We ran r2SCAN+rVV10 on the reaction O-VCl3* + NH3 → O-VCl2(NH2)* + HCl (co-reactant's ligand exchange; following O-H* + VCl4 → O-VCl3* + HCl; the grafted V is bonded to one O and one OH of the surface) on α-cristobalite SiO2(101) with 4.9 single silanols per nm² (1.63 nm² cell) (remark: not checked against measurements) and found that its reactant adsorption energy (negative if bound) is -1.31 eV, its overall reaction energy, from separated reactants to separated products is 0.62 eV, its E_rxn at the most stable site found (separated products vs. separated reactants) is 0.37 eV, its reaction energy to the adsorbed product state, referenced to the separated reactants, before desorption is 0.27 eV and its energy required to desorb the gaseous product is 0.35 eV.

When the reaction O-WCl4* + H2O → O-WCl3(OH)* + HCl (co-reactant's ligand exchange; following O-H* + WCl5 → O-WCl4* + HCl; the grafted W is bonded to one O and one OH of the surface) on amorphous InGaZnO4 with 6.9 OH per nm² (1.16 nm² cell) is calculated with rev-vdW-DF2//r2SCAN+rVV10 (remark: not checked against measurements; one patch of a glass that a learned potential made; the reference surface relaxed to a lower form; the starting fragment isn't quite the equation's), the reactant adsorption energy (negative if bound) is -0.96 eV.